Simulation summary

We ran r2SCAN on monolayer NbOClI (NbOI2 type, ordered Cl/I bridges, metals paired across the chlorine bridges) (row-alternating antipolar phase, in-plane cell taken from the polar form) (remark: not checked against measurements) and found that its energy relative to the polar phase is 0.0 meV per 8-atom cell.